an O vacancy holding one H in amorphous In-Mg-Zn oxide (In:Mg:Zn = 3:1:2), charge +1, with H bonded to In at 1.71 Å, and 2.41 Å from the nearest O | DFT (r2SCAN) (remark: a learned potential made the glass; this method's wavenumbers just missed their lab check) | highest harmonic wavenumber of H 1810 cm-1 | Bader charge of H -0.35 e